DFT results

* RbSb2O5F (I41md), temperature: 1200: PET-MAD spread in axial thermal expansivity (largest minus smallest) from 300 to 1200 K, by molecular dynamics with a foundation-model potential 8.8 ppm/°C